DFT results

[HSE06+D3] beta-GaS (space group P63/mmc), +2.25% shear strain between [11-20] and [1-100]: effective mass of electrons = 0.48 m0
[GGA-PBEsol] NaBaAgGeS4 (space group I-4), on the lattice of NaBaAgSnS4: effective mass of electrons = 0.27 m0
[EV93] Cs2SiS3 (space group C2/m), +3% uniaxial strain along [100]: effective mass of electrons = 1.46 m0
[rSCAN] SbF3 (space group P63/mmc): effective mass of electrons = 4.79 m0
[GGA-PBEsol] K4ThO4 (space group C2/m): effective mass of electrons = 0.64 m0
[MS0] C2Cl4N3P (space group Cmcm) (remark: doubtful): effective mass of electrons = 5.29 m0
[DFT-LDA] C10H14O4Pd (space group P-1) (remark: doubtful): effective mass of electrons = 5.80 m0
[GGA-PBEsol] La2AgAuO4 (space group P-1): effective mass of electrons = 0.55 m0
[r2SCAN+D3(BJ)] Al2GeSe (space group I-42d), -0.8% biaxial strain in the (001) plane: effective mass of electrons = 0.33 m0
[r²SCAN] Cs2ScCl5 (space group P4/mmm) (remark: doubtful): effective mass of electrons = 2.72 m0
[rMS-RPBEl] PbTi2SiO6 (space group Fm-3m), at 8 GPa: effective mass of electrons = 0.28 m0
[DFT-LDA] defect chalcopyrite HgGa2Se4, +3% uniaxial strain along [001], other dimensions held: effective mass of electrons = 0.10 m0
[GAM] NaIn2I3 (space group Immm): effective mass of electrons = 0.44 m0
[r2SCAN+D3(BJ)] C6H8As2O4S (space group P2_1/m) (remark: doubtful: two programs disagree under rVV10): effective mass of electrons = 3.71 m0
[HSE06+D3] C18H10Cl2Bi2 (space group P2_1/c): effective mass of electrons = 1.56 m0
[r²SCAN] Li3NbO4 (space group I-42m), on the lattice of Li3VO4: effective mass of electrons = 2.93 m0